When HfRuCoGa (#216) is calculated with MACE-MPA-0 (machine-learned potential), the bulk modulus K is 192 GPa. We ran DFT-PBEsol on KICl₂ (#194) and found that its elastic stiffness coefficient c44 is -0.08 GPa. We ran DFT (r2SCAN) on MgPd₂Ga (#225) and found that its theoretical bandgap energy is 0.0 eV. When C₃Ge₃Si₂ (#25) is calculated with optPBE-vdW, the DOS within ~0.2 eV of EF is 0.132 states/eV per atom. When W2MoGeC4 (P3m1) (-0.5% biaxial strain in the (11-20) plane) is calculated with PET-OMat-S (machine-learned potential), the volume is 13 Å3/atom. When BaPd₂Al (#194) is calculated with AM05, the volume is 23 Å3/atom. When LaIrGe (#109) is calculated with DFT (r2SCAN), the theoretical bandgap energy is 0.0 eV. Experiment gives LaIrGe (I41md) a band gap of 0 eV (tI12 (LaPtSi), a metal, no gap). We ran DFT (r2SCAN) on Ga₂Al₂N₃Sb (#5) and found that its formation energy per atom is -0.4 eV per atom. We ran TM on TaRu₂Co (#123) and found that its volume is 14 Å3/atom. When TbRu2B2 (I4/mmm) (-1.5% uniaxial strain along [110], other dimensions held) is calculated with DFT-PBEsol, the DOS within ~0.2 eV of EF is 1.662 states/eV per atom, the spin polarization P close to the Fermi level is -63.54 %, the largest single-site spin moment (m_max) is 5.967 μ_B, the strain energy is 2.365 meV per atom and the uniaxial stress (+ tensile, − compressive) is -3.572 GPa. When ordered LaAl₀.₂₅Ga₀.₇₅ (#8) (+1% biaxial strain in the (001) plane) is calculated with DFT (r2SCAN), the theoretical bandgap energy is 0.0 eV. We ran DFT (LDA) on Au₂Se (#164) and found that its DOS within ~0.2 eV of EF is 0.544 states/eV per atom and its average Fermi velocity is 8.714 10⁵ m/s. When HfZr₂S₃Se₃ (#156) is calculated with rVV10, the volume is 24 Å3/atom. We ran DFT (r2SCAN) on AuBiS₂ (#166) and found that its mh* (harmonic average over directions) is 0.591 m₀. When MgYZn₂Al (#119) is calculated with PET-OMat-S (machine-learned potential), the bulk modulus K is 64 GPa. When AlPt3 (Pm-3m) is calculated with vdW-DF-cx, the DOS within ~0.2 eV of EF is 0.672 states/eV per atom and the average Fermi velocity is 3.857 10⁵ m/s. When V₅Al (#65) (on the lattice of Nb5Al) is calculated with vdW-DF-cx, the DOS within ~0.2 eV of EF is 1.402 states/eV per atom. We ran DD-r2SCANH on Lu₃YO₆ (#156) (on the lattice of La3YO6) and found that its theoretical bandgap energy is 5.5 eV. When BeNaAgSiSe₄ (#82) (-0.8% uniaxial strain along [110]) is calculated with MACE-MPA-0+D3(BJ) (machine-learned potential), the strain energy is -0.252 meV per atom and the uniaxial stress (+ tensile, − compressive) is 0.298 GPa. When Lu₃ScHf₂C₄ (#5) is calculated with DFT (r2SCAN), the mean interatomic distance between scandium and its 4 nearest neighbouring atoms is 2.352 angstrom and the mean interatomic distance between lutetium and its 4 nearest neighbouring atoms is 2.414 angstrom. When ordered ZnSe₀.₈Te₀.₂ (#119) (-2% biaxial strain in the (100) plane) is calculated with DFT (r2SCAN), the strain energy is 7.083 meV per atom and the average of the two in-plane principal stresses (tension taken as positive) is -2.405 GPa. We ran DFT (r2SCAN) on Hf₂ZrAl₆ (#191) and found that its volume is 18 Å3/atom. We ran hybrid DFT (HSE06) on ScV₂B₆ (#191) and found that its DOS within ~0.2 eV of EF is 0.250 states/eV per atom. We ran MACE-MPA-0 (machine-learned potential) on KBO₂ (#122) and found that its formation energy per atom is -2.2 eV per atom. As measured, KBO2 (R-3c) has a formation enthalpy of -2.543 eV/atom (298.15 K).